{"formula": "W3MoSe8", "sg": "P-6m2", "case": "on the lattice of W3MoS8", "xc": "rVV10", "electron effective mass [electron masses]": 0.39}
{"formula": "hexagonal MoSSe", "sg": "P-6m2, hexagonal", "case": "-0.8% biaxial strain in the (0001) plane", "xc": "MACE-MPA-0+D3(BJ) (machine-learned potential)", "energy relative to the unstrained cell [meV/atom]": 2.186, "mean in-plane stress, positive in tension [GPa]": -2.350}
{"formula": "beta-Si3N4", "sg": "P6_3/m, hexagonal", "case": "started as P63/m", "expt.": "Si3N4 (γ, spinel, Fd-3m): band gap = 5.05 eV", "xc": "PBE0@PBE", "calculated smallest direct gap [eV]": 6.674}
{"formula": "monoclinic CdMgV2O7", "sg": "C2, monoclinic", "xc": "DFT-LDA", "calculated smallest direct gap [eV]": 2.784}